First-principles data

interface diffusion of Hf along the Cu(111)‖3C-SiC(111) coincidence interface (Si-terminated 3C-SiC) (coincidence-site match of 13:9 surface cells, θ = 13.9°, SiC strain -1.4%, -1.4%) was studied in r2SCAN meta-GGA (remark: this method missed its lab check; an idealized interface), where its activation energy including any defect formation (along [-101]) equals 2.01 eV, its activation energy including any defect formation (along [1-21]) equals 2.01 eV, its activation energy in the easiest direction minus the bulk's equals 0.36 eV and its activation energy in the easiest direction minus the bulk's, plus the segregation energy equals -0.57 eV.